* amorphous InGaZnO4 of low density (4.75 g/cm³), H that isn't a hydroxyl's at an O vacancy holding one H (charge 0; with one electron trapped on metals): r2SCAN (remark: not checked against measurements; a learned potential made the glass; such forms are almost never the stable ones; some sites may ionize in a larger cell; some sites have a separate and much higher structure than the next lower charge's) isotropic ¹H hyperfine coupling (mean over the 6 sites where it's bonded to 1 In and 1 Ga) 25 MHz, isotropic ¹H hyperfine coupling (mean over the 5 sites where it's bonded to 1 In and 1 Zn) 46 MHz